Calculated properties

Sr4CaCl10 (Immm) was studied in r²SCAN+rVV10, where its density equals 3.02 g/cm3, its E_compound − E_competing phases equals 19 meV atom⁻¹ and its atomisation energy per atom equals 4.43 eV/atom. Within r²SCAN+rVV10, RbAuTe (P63/mmc, hexagonal) is found to have a relative energy of the half-Heusler phase of 390 meV atom⁻¹. Within r²SCAN, LiBeN(100) (P21/c, monoclinic) is found to have a surface energy γ of 0.7 J/m2. Within r²SCAN, RbLiS(001) (P4/nmm, tetragonal) is found to have a surface energy γ of 0.1 J/m2. In2Bi (P63/mmc, hexagonal) was studied in r²SCAN, where its cell volume per atom equals 29 Å³/atom. YMn2O5 (Pbam, orthorhombic) was studied in HSE06, where its calculated E_g equals 3.2 eV. In the lab, it shows an optical gap of 1.21 eV. Within diffusion Monte Carlo on cohesion (with LDA's fixed nodes, against r²SCAN), SrAs2S4 (P1, triclinic) is found to have a DMC correction to the cohesive energy of -0.05 eV/atom. Within r²SCAN, Sc3GeSe2(103) (Immm, orthorhombic) is found to have a surface energy γ of 0.7 J/m2. Within PBEsol, GdZnGaGe2 (P3m1, trigonal) is found to have a net spin moment of 1.4 μB per atom. Within PBEsol+DMFT at 600 K with a fixed double counting, Ti2MnCu (Fm-3m, cubic) (double counting: fixed, bands: pbesol, kelvin: 600) is found to have a share of the density of states projected onto magnetic ions at the poorer gap edge in dynamical mean-field theory (0 if there is no gap or a wide band sets it) of 0.00 % and an average long-lived magnetic moment of the Mn atoms from DMFT of 0.17 μ_B. pyrochlore Dy2V2O7 was studied in PBEsol+DMFT at 600 K, paramagnetic (remark: 4f moments left out; 4f levels left out), where its largest instantaneous local magnetic moment along one axis from DMFT equals 1.52 μ_B, its largest screened local moment along one axis from paramagnetic DMFT equals 0.99 μ_B and its PM-phase electronic gap within DMFT equals 0.3 eV. NiSi2 (nickel disilicide) (Fm-3m, cubic) was studied in the RPA on a second structure type (on r²SCAN's orbitals), where its random phase approximation (RPA) energy difference, rutile type minus this structure equals 350 meV atom⁻¹ and its abs(E_RPA − E_RPA(rutile-type)) equals 350 meV atom⁻¹.